DFT results

Pt(111)/Pca2_1-Hf₀.₅Zr₀.₅O₂(111)/Pt(111) junction in short circuit, monodomain ordered-alloy ferroelectric 6 cation layers thick, fcc Pt constrained to its in-plane lattice, abrupt interfaces, polarization with respect to Fm-3m fluorite
functional: PBEsol on r2SCAN+rVV10 geometries
remark: the same calculation in r2SCAN+rVV10 missed its lab check; an electrode reconstructed; includes any change in the interface's bonding
change in the electron barrier on polarization switching (pointing away from the electrode minus toward it): -0.01 eV

short-circuited Ru(0001)/Hf₀.₅Zr₀.₅O₂(111)/Ru(0001) capacitor with a polar Pca2_1 film, 6 cation planes thick, ordered alloy, hcp Ru strained to fit the film, abrupt single-domain model, polarization counted from cubic fluorite, with 1 O added for each outermost cation at its top interface, at the bottom electrode
functional: TASK on r2SCAN+rVV10 geometries
remark: the same calculation in r2SCAN+rVV10 missed its lab check; includes any change in the interface's bonding
change in the electron barrier on polarization switching (pointing away from the electrode minus toward it): -0.18 eV

short-circuited Mo(110)/Hf₀.₅Zr₀.₅O₂(001)/Mo(110) capacitor with a polar Pca2_1 film, 8 cation planes thick, ordered alloy, bcc Mo strained to fit the film, abrupt single-domain model, polarization counted from cubic fluorite, with 1 O added for each outermost cation at its top interface, at the bottom electrode
functional: RPBE on r2SCAN+rVV10 geometries
remark: the same calculation in r2SCAN+rVV10 missed its lab check; includes any change in the interface's bonding
change in the electron barrier on polarization switching (pointing away from the electrode minus toward it): 0.17 eV

polar o-phase (Pca21) HfO₂ (001) layer between two grounded Ni-terminated NiSi₂ (001) contacts, 8 cation layers thick, fluorite-type NiSi₂ strained to match the film, abrupt interfaces, single domain, polarization relative to cubic fluorite
functional: PBEsol with a finer k-mesh on r2SCAN+rVV10 geometries
remark: the same calculation in r2SCAN+rVV10 missed its lab check; the electrode is strained by up to 6.7%; includes any change in the interface's bonding
change in the electron barrier on polarization switching (pointing away from the electrode minus toward it): -0.10 eV